Computed values

Ir2ZnAl (space group Fm-3m) | r²SCAN | heat of formation -0.67 eV/atom